First-principles data

1. FeVO(PO₄) (C2/c): r2SCAN+U net magnetization 0.25 Bohr magnetons per atom
2. FeSeF₇ (R3c): r2SCAN+U+rVV10 net magnetization 0.00 Bohr magnetons per atom